DFT results

With optB86b-vdW, we obtain for Pd7Te (Fm-3m, cubic) a DOS within ~0.4 eV of EF of 1.260 states/eV per atom. With MVS, we obtain for Sn4Ge6S2Te5Se3 (Pm, monoclinic) (remark: doubtful: so small a gap may close between the k-points) a median optical transition energy of 1.874 eV. Calculations on Fe4Rh5Zn (P4/mmm) with PET-OMat-S (machine-learned potential) yield a mean atomic volume of 13.6 A^3/atom. Calculations on the (100) face of OsCs2Cl5Br (I4mm, tetragonal) (film 10.9 angstroms in thickness) with GGA-PBEsol yield a net magnetic moment μ of 0.22 μ_B/atom.